PbBi2Ta2O9 (Cmc21, #36)
functional: r2SCAN meta-GGA
total magnetic moment per atom: 0.0 μ_B/atom

KV3O8 (P21/m, #11)
functional: r2SCAN meta-GGA
total magnetic moment per atom: 0.0 μ_B/atom